Calculated properties

r2SCAN predicts that Hf3 S1 Se1 Te4 (P3m1) (at 4 gigapascals) has a DOS within ~0.2 eV of E$_{F}$ of 0.192 states/eV per atom. r2SCAN predicts that tetragonal Ni$_{2}$NbSi$_{2}$ (#139) has an average volume per atom of 12.8 Å³/atom. MACE-MPA-0 (machine-learned potential) gives orthorhombic Co$_{5}$Mn$_{2}$Si (#55) (remark: without LO-TO splitting) a highest optical phonon frequency at Γ of 383 1/cm. WC predicts that K6AsBi (P-6m2) (-1% biaxial strain in the (10-10) plane) has a strain energy per atom of 0.697 meV/atom and a mean in-plane stress (negative in compression) of -0.282 GPa. r2SCAN predicts that trigonal Sn$_{2}$HfO$_{6}$ (#162) has an elastic constant C$_{33}$ of 250.3 GPa, an elastic constant C$_{44}$ of 143.9 GPa, an isotropic Poisson ratio (VRH) of 0.279, a longitudinal wave velocity of the polycrystalline aggregate of 6.736 km s⁻¹, a transverse acoustic velocity v$_{T}$ in polycrystalline form of 3.729 km s⁻¹ and a Debye temperature from elastic wave velocities of 539.4 K. PBEsol gives GaBAs2 (R3m) an average volume per atom of 18.0 Å³/atom. rVV10 gives monoclinic TaZr$_{2}$S$_{5}$Te (#8) (+0.5% biaxial strain in the (001) plane) a DOS within ~0.2 eV of E$_{F}$ of 0.465 states/eV per atom, a strain energy per atom of 0.478 meV/atom and a mean in-plane stress (negative in compression) of 0.621 GPa. HSE06 predicts that cubic Cu$_{4}$GeSb$_{3}$ (#221) (remark: doubtful) has a DOS within ~0.2 eV of E$_{F}$ of 0.369 states/eV per atom.